DFT results

formula, symmetry, functional, plasma frequency [eV], r.m.s. Fermi speed [×10⁵ m/s], ρλ [×10⁻¹⁶ Ω m²], lowest Drude plasma frequency [eV], largest principal plasma frequency [eV], ρ × λ (best axis) [×10⁻¹⁶ Ω m²]
La2Ag3In5, Cmc2_1, r²SCAN, 2.98, 4.49, 26.7, 1.87, 3.69, 18.1
Rh3Tl2S2, R-3m, r²SCAN, 2.96, 3.25, 19.3, 2.88, 3.13, 17.4